DFT results

According to r2SCAN+rVV10, SbTaC2 [R3m] has a mean electron effective mass of 0.48 m_e. According to PBEsol, an atomically thin sheet of Bi3SbTe6 (+0.8% biaxial strain in its plane) has a mean electron effective mass of 0.09 m_e. At the PBE level, KO3Cl [Pnma] (+4.5% shear strain between [001] and [100]) (remark: doubtful) shows a mean electron effective mass of 4.42 m_e. At the PBE+D3 level, rhombohedral Mg3Al2O6 [R3m, #160] (+0.8% biaxial strain in the (0001) plane) shows a mean electron effective mass of 0.35 m_e. According to LDA, rhombohedral CaZnO2 [R3m, #160] (R3m order with 38% unlike pairs) has a mean electron effective mass of 0.38 m_e. At the LDA level, rhombohedral Sc2InGa2N5 [R-3m, #166] shows a mean electron effective mass of 0.35 m_e. According to PBEsol, Mg3Al2N4 [C2/c] has a mean electron effective mass of 0.27 m_e. At the TPSS level, monoclinic SnGe2O6 [C2, #5] (+2.4% biaxial strain in the (001) plane, other dimensions held) shows a mean electron effective mass of 0.44 m_e. At the GLLB-SC level, ZnSiO3 [C2/m] (-1.5% uniaxial strain along [010]) shows a mean electron effective mass of 0.39 m_e. At the PBEsol level, tetragonal ordered AlP0.5As0.5 [P-4m2, #115] (on the lattice of Ga2PAs) (remark: doubtful) shows a mean electron effective mass of 0.32 m_e. According to RPBE, Al5P4As [Imm2] (remark: doubtful) has a mean electron effective mass of 0.33 m_e. At the LDA level, monoclinic ordered Cd0.5Zn0.5S [Cm, #8] (-0.5% uniaxial strain along [001]) shows a mean electron effective mass of 0.15 m_e. At the PBEsol level, PbCdS2 [P3m1] (at 4 GPa) shows a mean electron effective mass of 0.36 m_e. At the r2SCAN+rVV10 level, ScB2N3 [C2/m] (on the lattice of AlB2N3) (remark: doubtful: the cells may differ in a second way, such as a distortion that only some of them made, so their differences needn't come from the stated change) shows a mean electron effective mass of 0.86 m_e. At the revPBE level, hexagonal TiO2 [P6222, #180] shows a mean electron effective mass of 1.20 m_e. Experiment gives TiO2 (anatase, I41/amd) an electron mass of 1 m_e (smallest effective mass, slightly oxygen-deficient). According to vdW-DF-cx, an atomically thin sheet of GaTe has a mean electron effective mass of 0.28 m_e. According to GLLB-SC, orthorhombic ordered Sn0.25Si0.75O2 [Cmmm, #65] has a mean electron effective mass of 0.39 m_e. At the PBE+D3(BJ) level, monoclinic ScTaCl8 [P2, #3] shows a mean electron effective mass of 2.76 m_e. At the PBEsol level, ScTaO4 [Pnc2] shows a mean electron effective mass of 1.38 m_e. According to PBE, monoclinic K2WO4 [C2/m, #12] (at 9 GPa) has a mean electron effective mass of 4.36 m_e. According to GFN1-xTB (tight binding), tetragonal ordered Ge0.1Si0.9 [I-4, #82] (remark: doubtful) has a mean electron effective mass of 0.37 m_e. At the MS2 level, hexagonal ZnSe (-1.5% biaxial strain in the (0001) plane) shows a mean electron effective mass of 0.12 m_e. When unstrained ZnSe (F-43m) is measured, the electron mass is 0.16 m_e (298 K, density-of-states). At the RPBE level, a sheet of InGaS2 shows a mean electron effective mass of 0.23 m_e. At the r²SCAN level, cubic ordered Mg0.75Cd0.25O [Pm-3m, #221] (-0.5% biaxial strain in the (111) plane) shows a mean electron effective mass of 0.28 m_e. At the r²SCAN level, rhombohedral Hf2ZrSiO8 [R3m, #160] shows a mean electron effective mass of 1.34 m_e. At the LDA level, monoclinic ordered Ge2.5Si0.5N4 [Pm, #6] (+0.5% uniaxial strain along [010]) shows a mean electron effective mass of 0.32 m_e. At the LDA level, cubic Cs2AgYF6 [Fm-3m, #225] (on the lattice of Cs2NaYF6) shows a mean electron effective mass of 0.45 m_e. According to PBE+D3(BJ), trigonal ordered GaSe0.5S0.5 [P3m1, #156] (-1% uniaxial strain along [11-20]) has a mean electron effective mass of 0.18 m_e. At the r²SCAN level, scheelite-type AgTcO4 (+1% uniaxial strain along [001]) shows a mean electron effective mass of 1.14 m_e. At the r²SCAN level, tetragonal La2ScAlO6 [P4/mmm, #123] shows a mean electron effective mass of 0.60 m_e. At the vdW-DF-cx level, alpha-PbO [P4/nmm, #129] (+2.25% biaxial strain in the (001) plane, other dimensions held) shows a mean electron effective mass of 0.34 m_e. According to r²SCAN, rhombohedral NaCrSe2 [R-3m, #166] has a mean electron effective mass of 0.43 m_e.